compound, system, functional, remark, result
"P21/c HfO₂ with 12.5% of the cations replaced by Yb, charge-balanced by O vacancies at 3.12% site concentration", "zero pressure, one Hf₂₈Yb₄O₆₂ SQS", HSE06 on r2SCAN+rVV10 geometries, not checked against measurements, ΔE vs. Pca2_1 -49.0 meV per formula unit
amorphous GaZnO_x (Ga/Zn = 1/5), "O atom (bonded to 4 Zn; 3.96 Å from the defect) at interstitial H (charge +1; as a hydroxyl; nearest metals Zn at 2.4 Å, Zn at 2.6 Å, Zn at 2.6 Å, Zn at 3.0 Å and Ga at 3.0 Å)", DFT-r2SCAN, "not checked against measurements; a learned potential made the glass; without the cell's charged background, about 0.2 eV higher per unit of positive charge; with the core hole its sign may differ", "O 1s binding energy shift without final-state effects, relative to the O average in the defect-free film -0.01 eV; change in the atom's initial-state O 1s binding energy on introducing the defect 0.13 eV"